Simulation summary

r2SCAN+rVV10 predicts that a shorted capacitor of tetragonal (P4mm) KNbO3 (001) between Ag(001) electrodes (17 cation planes thick, ending in NbO2, fcc Ag strained to fit the film, started as one domain, polarity named as it started, at the interface that the polarization points toward) (remark: not checked against measurements; the film split into two opposed domains, so its polarization and field are only means) has an interfacial O–Ag contact density (O in the film, Ag in the electrode) of 12.7 per nm², a shortest O(film)–Ag(electrode) distance of 2.47 Å, an average length of interfacial contacts between O atoms of the film and Ag atoms of the electrode of 2.47 Å, an interfacial Nb–Ag contact density (Nb in the film, Ag in the electrode) of 25.4 per nm², a shortest Nb(film)–Ag(electrode) distance of 3.36 Å and an average length of interfacial contacts between Nb atoms of the film and Ag atoms of the electrode of 3.36 Å.